Calculated properties

NiCuGa2 [I-4m2, #119]; PET-OMat-S (machine-learned potential); K0: 122 GPa
Cr2Ni3Pt3 [Fmmm, #69]; MACE-MPA-0 (machine-learned potential); K0: 201 GPa
Cs2Na2MgZnO4 [C2, #5]; GGA-PBEsol; K0: 54 GPa
HfZr7Si4 [Amm2, #38]; PET-MAD-S 1.6 (machine-learned potential); K0: 111 GPa